Simulation summary

When monoclinic Sn3In3Pd4 [P2/c] is calculated with DFT (r2SCAN), the density of states within about 0.4 eV of the Fermi level is 0.363 states/eV per atom.
We ran r2SCAN+rVV10 on In8Sb2AsP3 [Pm] and found that its density of states within about 0.4 eV of the Fermi level is 0.315 states/eV per atom.